Relaxed structures from a DFT study of these cases:
- an Al dangling bond (backed by three N) with added NH2 near the interface of Si3N4 on the polar faces of Al0.25Ga0.75N
- an Al dangling bond (backed by three N) near the interface of Si3N4 on the polar faces of Al0.25Ga0.75N

They can include metastable forms and reference structures, such as a clean host or a free molecule. Learned potentials proposed many of the starting structures, and made any amorphous part.

A periodic cell (Al20Ga55H22N147Si50), relaxed in HSE06:
294
Lattice="11.4786 0 0 -0.4415 11.4701 0 -0.3003 -0.2072 23.7841" pbc="T T T"
H 7.291 10.318 0.015
N 10.198 1.203 0.474
N 0.04 6.633 0.531
N 9.174 4.41 0.677
N 6.993 1.983 0.792
N 3.833 2.718 0.831
N 0.751 3.525 0.835
N 6.093 5.032 0.764
N 2.125 8.902 0.836
N 10.564 9.684 0.819
N 4.307 11.078 0.77
N 8.307 7.376 0.914
N 5.246 8.044 0.907
N 1.638 0.419 0.95
N 3.103 5.81 0.951
N 7.472 10.423 1.001
Ga 8.743 2.502 1.242
Ga 10.141 7.861 1.327
Al 9.252 10.971 1.312
Ga 6.541 0.278 1.416
Ga 3.365 0.896 1.43
Al 0.408 1.681 1.353
Ga 5.69 3.195 1.39
Ga 10.952 4.876 1.391
Ga 7.836 5.578 1.439
Al 4.765 6.272 1.449
Ga 1.79 7.053 1.366
Al 0.841 10.191 1.414
Ga 2.581 4.1 1.451
Ga 6.988 8.633 1.538
Ga 3.903 9.329 1.488
N 8.793 2.521 3.246
N 9.229 10.94 3.226
N 0.36 1.76 3.266
N 5.665 3.327 3.347
N 10.965 4.852 3.301
N 10.103 7.843 3.285
N 0.864 10.078 3.32
N 6.53 0.209 3.361
N 3.498 0.958 3.375
N 2.577 4.061 3.396
N 7.827 5.553 3.36
N 4.828 6.333 3.368
N 1.735 7.115 3.36
N 6.95 8.616 3.445
N 3.901 9.322 3.411
Ga 1.69 0.45 3.904
Ga 10.098 1.246 3.93
Ga 6.998 2.017 3.918
Ga 9.204 4.293 3.942
Al 3.043 5.835 3.913
Ga 10.548 9.649 3.918
Ga 3.907 2.761 3.974
Ga 0.805 3.527 3.954
Al 6.091 5.061 3.968
Ga -0.03 6.613 3.985
Ga 8.332 7.346 3.973
Al 5.218 8.082 4.009
Al 2.143 8.855 3.986
Ga 7.455 10.437 3.96
Ga 4.349 11.144 4.023
N 3.002 5.85 5.839
N 1.699 0.464 5.875
N 10.096 1.232 5.881
N 6.987 1.962 5.887
N 3.9 2.76 5.912
N 0.777 3.552 5.907
N 9.254 4.309 5.889
N 6.11 5.049 5.853
N -0.028 6.565 5.933
N 8.337 7.365 5.907
N 5.196 8.132 5.888
N 2.171 8.852 5.883
N 10.536 9.652 5.864
N 7.424 10.457 5.909
N 4.377 11.129 5.97
Al 6.554 0.216 6.521
Ga 3.466 0.97 6.533
Ga 0.387 1.744 6.532
Ga 8.759 2.508 6.493
Ga 5.672 3.265 6.522
Ga 2.574 4.058 6.506
Al 10.984 4.809 6.512
Ga 7.875 5.564 6.492
Ga 4.776 6.325 6.51
Al 1.726 7.099 6.485
Ga 10.115 7.877 6.525
Ga 6.978 8.649 6.501
Al 3.897 9.367 6.515
Ga 0.835 10.143 6.52
Ga 9.212 10.916 6.525
N 6.549 0.221 8.425
N 8.75 2.516 8.429
N 10.99 4.798 8.407
N 7.83 5.561 8.428
N 1.729 7.102 8.376
N 6.947 8.633 8.446
N 3.924 9.333 8.406
N 3.449 1.01 8.484
N 0.418 1.706 8.501
N 5.637 3.293 8.479
N 2.617 4.016 8.465
N 4.829 6.321 8.47
N 10.107 7.914 8.465
N 0.848 10.183 8.48
N 9.213 10.912 8.472
Ga 9.199 4.315 9.021
Al 6.109 5.04 9.046
Ga -0.036 6.61 9.019
Ga 8.316 7.366 9.013
Al 5.224 8.096 9.026
Ga 4.323 11.137 9.049
Al 1.743 0.447 9.086
Ga 10.073 1.24 9.057
Ga 6.982 2.005 9.082
Al 3.904 2.765 9.081
Ga 0.848 3.527 9.1
Ga 3.023 5.822 9.086
Ga 2.153 8.867 9.111
Ga 7.433 10.414 9.085
Ga 10.567 9.698 9.172
N 9.195 4.318 10.949
N 6.129 5.009 10.941
N -0.018 6.644 10.944
N 8.344 7.387 10.922
N 5.211 8.091 10.915
N 1.741 0.443 10.96
N 10.043 1.31 10.985
N 3.908 2.776 10.982
N 2.961 5.848 11.035
N 4.288 11.05 10.989
N 7.037 1.99 11.056
N 0.821 3.494 11.098
N 2.166 8.828 11.082
N 7.444 10.421 11.053
N 10.56 9.757 11.182
Al 0.367 1.668 11.467
Ga 10.973 4.864 11.513
Ga 6.475 0.175 11.594
Ga 3.48 0.966 11.648
Al 8.787 2.581 11.566
Ga 5.668 3.235 11.616
Ga 7.863 5.626 11.576
Ga 4.78 6.277 11.554
Ga 10.101 7.909 11.596
Ga 6.986 8.605 11.563
Al 3.92 9.273 11.593
Al 1.666 7.09 11.673
Ga 9.167 11.045 11.737
Ga 2.602 4.057 11.769
Ga 0.916 10.183 11.871
N 0.285 1.005 13.13
H 3.614 1.097 13.241
N 6.085 0.053 13.431
N 8.957 2.929 13.387
N 10.799 5.198 13.447
N 8.079 5.762 13.494
N 5.003 6.102 13.454
N 1.387 7.159 13.549
N 9.985 7.813 13.491
N 6.974 8.271 13.45
N 4.052 8.69 13.554
H 1.11 1.015 13.713
H 10.975 1.163 13.727
N 5.56 3.139 13.735
N 2.943 4.269 13.658
N 8.996 0.017 13.83
N 1.567 9.835 13.842
H 6.53 3.396 13.945
H -0.01 4.542 13.87
Si 9.159 4.56 13.921
H 4.257 9.622 13.946
Si 8.391 7.407 14.004
Si 5.481 7.614 14.039
Si -0.22 6.843 14.112
Si 4.541 4.654 14.213
H 0.439 2.683 14.287
Si 2.378 8.351 14.317
H 9.286 10.976 14.37
Si 5.606 1.368 14.476
Si 6.938 11.203 14.498
Si 8.815 1.738 14.602
N 0.553 3.392 15.01
Si 2.175 3.904 15.129
Si 0.877 10.577 15.149
N 7.245 1.401 15.182
N 1.535 0.774 15.486
N 9.204 4.305 15.589
N 10.657 10.649 15.584
N 3.364 2.735 15.717
N 8.458 7.854 15.714
N 4.661 0.475 15.787
N 10.103 1.832 15.791
N 5.685 7.654 15.752
N 6.576 10.181 15.791
N 4.686 4.836 15.948
N -0.396 6.787 15.868
Si 10.618 3.458 16.03
N 2.809 8.038 16.009
Si -0.107 0.794 16.209
Si 3.042 1.178 16.189
H 9.025 5.089 16.2
N 1.937 5.25 16.258
Si 7.029 8.591 16.289
Si 4.371 7.928 16.746
Si 4.527 3.35 16.85
Si 9.795 7.578 16.753
N 1.264 9.979 16.777
Si 5.264 10.863 16.788
H 6.405 2.06 16.936
Si 0.482 5.752 17.008
Si 3.429 5.4 17.06
Si -0.373 10.182 17.192
N 4.236 9.573 17.385
N 11.063 4.211 17.472
Si 2.507 9.142 17.462
N 5.681 2.366 17.591
H 6.806 6.047 17.698
N 2.616 1.356 17.83
N 10.276 8.903 17.812
N -0.139 0.302 17.913
N 9.396 6.424 17.945
N 6.84 0.122 18.04
N 4.048 6.705 17.956
N 7.074 8.77 18.007
N 3.489 4.012 18.067
H 2.041 0.627 18.223
N 0.599 6.746 18.443
H 8.733 2.14 18.562
Si 7.926 5.99 18.653
Si 7.36 10.36 18.738
Si 2.674 2.741 18.817
Si 10.059 3.888 18.913
Si 5.902 1.282 19.017
N 9.649 2.206 18.994
N 8.352 4.426 19.202
Si 10.563 6.513 19.23
N 2.11 8.838 19.2
Si 10.355 0.68 19.312
N 8.965 10.669 19.375
Si 10.095 9.291 19.509
Si 6.494 8.123 19.57
Si 4.268 6.278 19.676
N 4.974 -0.058 19.816
N 1.289 3.03 19.831
Si 1.597 7.261 19.796
N 10.927 4.979 19.935
N 3.802 2.308 20.009
N 5.42 4.907 20.032
N 2.558 5.857 20.13
N 7.492 6.859 20.101
N 4.888 7.925 20.125
N 6.393 2.486 20.231
N 9.892 7.766 20.182
N 6.63 9.751 20.173
Si 7.102 4.056 20.298
N 2.134 0.315 20.373
Si 1.716 10.059 20.435
Si 1.119 4.657 20.473
N -0.031 9.884 20.451
Si 4.895 3.372 20.625
Si 3.767 0.737 20.662
Si 4.779 9.741 20.657
Si 1.126 1.598 20.916
N 10.987 0.929 21.018
H -0.385 10.697 20.968
Si 8.683 7.367 21.325
N 0.693 7.36 21.405
H 0.149 8.22 21.354
N 3.14 9.889 21.525
Si 7.258 10.09 21.769
N 8.371 0.274 22.026
N 7.346 4.324 22.035
N 0.768 4.828 22.185
N 9.539 6.026 22.216
N 8.193 8.739 22.175
H 7.566 0.82 22.349
N 4.067 0.942 22.338
N 4.511 3.648 22.279
N 5.53 10.15 22.257
Si 9.808 1.253 22.389
N 1.667 2.3 22.399
N 10.105 3.033 22.384
H 5.466 6.143 22.392
Si -0.173 6.237 22.495
Si 8.956 4.403 22.69
Si 5.764 4.755 22.796
Si 4.052 10.83 22.808
Si 3.421 2.415 22.896
Si 0.365 3.349 22.898
H 1.896 8.683 23.6
H 10.216 9.458 23.581
H 7.952 7.333 23.689
H 4.976 7.887 23.672

A periodic cell (Al20Ga55H22N147Si50), relaxed in HSE06:
294
Lattice="11.4786 0 0 -0.4415 11.4701 0 -0.3003 -0.2072 23.7841" pbc="T T T"
H 7.289 10.318 0.017
N 10.198 1.203 0.475
N 0.039 6.632 0.533
N 9.174 4.41 0.679
N 6.993 1.982 0.798
N 3.832 2.717 0.832
N 0.751 3.524 0.837
N 6.092 5.03 0.765
N 2.124 8.901 0.838
N 10.563 9.683 0.821
N 4.306 11.077 0.771
N 8.305 7.374 0.915
N 5.244 8.043 0.909
N 1.636 0.417 0.956
N 3.101 5.808 0.961
N 7.471 10.422 1.003
Ga 8.744 2.5 1.239
Ga 10.14 7.859 1.326
Al 9.251 10.971 1.312
Ga 6.539 0.276 1.417
Ga 3.364 0.895 1.429
Al 0.406 1.68 1.353
Ga 5.688 3.193 1.39
Ga 10.952 4.874 1.39
Ga 7.835 5.576 1.438
Al 4.765 6.27 1.448
Ga 1.788 7.052 1.365
Al 0.839 10.19 1.416
Ga 2.579 4.096 1.452
Ga 6.987 8.632 1.538
Ga 3.901 9.329 1.488
N 8.792 2.516 3.248
N 9.227 10.938 3.23
N 0.357 1.757 3.269
N 5.663 3.322 3.349
N 10.964 4.847 3.303
N 10.101 7.841 3.286
N 0.861 10.075 3.324
N 6.528 0.205 3.365
N 3.495 0.954 3.377
N 2.575 4.055 3.399
N 7.826 5.548 3.361
N 4.828 6.329 3.368
N 1.733 7.113 3.362
N 6.949 8.613 3.446
N 3.899 9.32 3.413
Ga 1.687 0.446 3.905
Ga 10.097 1.242 3.933
Ga 6.997 2.013 3.917
Ga 9.202 4.288 3.941
Al 3.042 5.831 3.907
Ga 10.545 9.646 3.919
Ga 3.906 2.755 3.976
Ga 0.803 3.522 3.955
Al 6.089 5.056 3.967
Ga -0.033 6.61 3.982
Ga 8.33 7.341 3.971
Al 5.217 8.078 4.007
Al 2.141 8.852 3.987
Ga 7.453 10.434 3.961
Ga 4.346 11.141 4.024
N 3.001 5.844 5.835
N 1.695 0.459 5.882
N 10.095 1.225 5.888
N 6.987 1.956 5.89
N 3.898 2.749 5.916
N 0.775 3.544 5.912
N 9.25 4.3 5.89
N 6.108 5.041 5.853
N -0.031 6.56 5.931
N 8.334 7.358 5.907
N 5.194 8.127 5.887
N 2.167 8.848 5.887
N 10.533 9.647 5.87
N 7.422 10.452 5.913
N 4.371 11.125 5.975
Al 6.549 0.211 6.521
Ga 3.459 0.963 6.543
Ga 0.385 1.737 6.54
Ga 8.758 2.5 6.497
Ga 5.67 3.258 6.523
Ga 2.575 4.053 6.5
Al 10.979 4.804 6.506
Ga 7.873 5.556 6.491
Ga 4.774 6.318 6.507
Al 1.723 7.09 6.48
Ga 10.112 7.87 6.523
Ga 6.976 8.641 6.497
Al 3.896 9.361 6.513
Ga 0.831 10.138 6.524
Ga 9.209 10.911 6.528
N 6.539 0.214 8.426
N 8.751 2.504 8.438
N 10.984 4.796 8.398
N 7.826 5.55 8.427
N 1.727 7.089 8.371
N 6.945 8.621 8.443
N 3.924 9.324 8.405
N 3.433 0.997 8.502
N 0.415 1.701 8.52
N 5.632 3.282 8.482
N 2.622 4.01 8.457
N 4.829 6.312 8.467
N 10.103 7.906 8.465
N 0.844 10.174 8.492
N 9.207 10.905 8.481
Ga 9.198 4.308 9.023
Al 6.106 5.03 9.048
Ga -0.039 6.602 9.018
Ga 8.313 7.354 9.011
Al 5.223 8.084 9.023
Al 1.729 0.434 9.109
Ga 10.069 1.23 9.069
Ga 6.978 1.998 9.085
Al 3.899 2.756 9.088
Ga 0.85 3.54 9.081
Ga 3.025 5.813 9.084
Ga 2.155 8.849 9.096
Ga 7.42 10.402 9.075
Ga 4.316 11.128 9.053
Ga 10.56 9.685 9.172
N 9.196 4.305 10.947
N 6.126 4.995 10.943
N -0.018 6.64 10.94
N 8.341 7.374 10.919
N 5.21 8.078 10.911
N 1.69 0.426 11.011
N 10.057 1.287 11.018
N 3.9 2.76 10.99
N 2.966 5.84 11.03
N 7.419 10.406 11.043
N 4.271 11.04 10.995
N 7.036 1.979 11.056
N 0.831 3.521 11.062
N 2.178 8.801 11.068
N 10.554 9.746 11.196
Al 0.372 1.727 11.42
Ga 10.969 4.863 11.524
Ga 6.461 0.172 11.596
Al 8.784 2.574 11.578
Ga 5.664 3.224 11.627
Ga 7.861 5.611 11.583
Ga 4.782 6.265 11.561
Ga 10.096 7.888 11.603
Ga 6.98 8.584 11.562
Al 3.927 9.258 11.595
Ga 3.466 0.954 11.665
Al 1.668 7.065 11.674
Ga 9.122 11.012 11.716
Ga 2.606 4.059 11.784
Ga 0.941 10.104 11.84
H 3.562 1.074 13.249
N 0.356 1.548 13.257
N 6.1 0.066 13.434
N 8.957 2.929 13.386
N 10.799 5.187 13.444
N 6.974 8.265 13.446
N 8.074 5.755 13.495
N 4.999 6.098 13.459
N 1.385 7.157 13.544
N 9.985 7.803 13.493
N 4.051 8.689 13.547
H 11.093 0.928 13.554
H 1.209 1.149 13.649
N 5.562 3.137 13.739
N 2.933 4.276 13.665
N 9.026 0.017 13.824
N 1.556 9.834 13.829
H 0.309 2.429 13.921
H 6.529 3.409 13.945
H -0.032 4.501 13.91
Si 9.163 4.559 13.929
H 4.255 9.618 13.945
Si 8.39 7.398 14.006
Si 5.482 7.608 14.041
Si -0.221 6.822 14.115
Si 4.526 4.651 14.228
Si 2.377 8.344 14.314
H 9.29 10.964 14.392
Si 5.636 1.381 14.49
Si 6.959 11.214 14.497
Si 8.843 1.757 14.621
N 0.522 3.458 15.006
Si 2.113 3.915 15.13
N 7.269 1.404 15.187
Si 0.905 10.566 15.166
N 1.563 0.763 15.458
N 9.202 4.292 15.591
N 10.676 10.671 15.556
N 3.355 2.759 15.714
N 5.688 7.665 15.749
N 8.459 7.853 15.711
N 4.676 0.492 15.782
N 10.104 1.836 15.816
N 6.59 10.189 15.786
N -0.395 6.782 15.867
Si 10.658 3.475 16.014
N 4.708 4.844 15.956
N 2.817 8.058 16.002
Si -0.082 0.824 16.194
Si 3.054 1.199 16.176
H 8.997 5.061 16.212
N 1.962 5.286 16.27
Si 7.034 8.596 16.289
Si 9.798 7.573 16.749
Si 4.377 7.94 16.746
Si 4.526 3.358 16.847
N 1.257 9.972 16.783
Si 5.274 10.873 16.786
H 6.412 2.073 16.944
Si 0.488 5.739 17.007
Si 3.445 5.408 17.065
Si -0.387 10.196 17.176
N 4.24 9.586 17.383
N 11.049 4.221 17.488
Si 2.51 9.147 17.465
N 5.68 2.372 17.592
H 6.802 6.054 17.704
N 2.615 1.365 17.817
N 10.267 8.914 17.796
N -0.134 0.31 17.899
N 9.391 6.433 17.948
N 6.844 0.13 18.039
N 4.063 6.718 17.958
N 7.073 8.778 18.006
N 3.499 4.02 18.074
H 2.058 0.626 18.218
N 0.595 6.753 18.443
H 8.775 2.137 18.483
Si 7.924 5.995 18.656
Si 7.365 10.367 18.737
Si 2.676 2.748 18.812
Si 10.059 3.893 18.916
Si 5.904 1.289 19.017
N 9.645 2.209 19.003
N 8.351 4.434 19.207
Si 10.562 6.514 19.228
N 2.117 8.842 19.201
Si 10.36 0.688 19.302
N 8.972 10.675 19.368
Si 10.099 9.296 19.498
Si 6.496 8.131 19.57
Si 4.27 6.289 19.678
N 4.978 -0.054 19.817
N 1.295 3.036 19.832
Si 1.595 7.265 19.792
N 10.925 4.985 19.947
N 3.802 2.31 20.007
N 5.421 4.915 20.039
N 2.559 5.866 20.129
N 7.492 6.868 20.104
N 4.892 7.935 20.129
N 6.391 2.491 20.233
N 9.894 7.773 20.179
N 6.636 9.759 20.173
Si 7.102 4.059 20.299
N 2.138 0.32 20.37
N -0.028 9.889 20.442
Si 1.718 10.063 20.432
Si 1.12 4.664 20.472
Si 4.892 3.378 20.622
Si 3.77 0.741 20.661
Si 4.782 9.746 20.657
Si 1.13 1.604 20.912
N 10.991 0.936 21.013
H -0.383 10.702 20.958
Si 8.686 7.376 21.323
N 0.694 7.366 21.409
H 0.147 8.224 21.356
N 3.142 9.893 21.526
Si 7.262 10.095 21.769
N 8.374 0.279 22.024
N 7.346 4.326 22.038
N 0.772 4.831 22.188
N 9.539 6.032 22.22
N 8.197 8.745 22.179
H 7.567 0.829 22.335
N 4.068 0.945 22.339
N 4.509 3.651 22.278
N 5.533 10.155 22.258
Si 9.81 1.257 22.382
N 1.667 2.3 22.4
N 10.107 3.036 22.386
H 5.468 6.147 22.399
Si -0.173 6.24 22.492
Si 8.956 4.407 22.689
Si 5.764 4.756 22.794
Si 4.053 10.832 22.806
Si 3.421 2.417 22.895
Si 0.367 3.352 22.897
H 1.893 8.682 23.602
H 10.213 9.458 23.584
H 7.951 7.33 23.69
H 4.974 7.886 23.674
